compound  case  method  remark  e²qQ/h for ⁶⁹Ga [MHz]  atomic spin population (Voronoi partitioning) [electrons]
wurtzite GaN  tin at the gallium position next to the gallium vacancy, charge +1, spin 3/2, about Cs symmetry, nucleus: Ga with 4 N at 1.93 to 1.95 Å, 1.93 Å from the atom with the most spin, mean of 2 alike, the higher in isotropic coupling's size of 2 such  PBEsol on HSE06 geometries  the ground state is unsure  8.79  -0.002